When tetragonal Ba2Ni4Ga3Ge (barium nickel gallium germanide) (#115) is calculated with DFT-r2SCAN, the absorptive part of the interband relative permittivity at 3 eV is 6.8 and the absorptive part of the interband relative permittivity at 5 eV is 5.3.

When Y2AgAuO4 (P-6m2) is calculated with r²SCAN+SOC, the valence-band spin splitting is 0.00 meV and the conduction-electron spin splitting is 0.00 meV.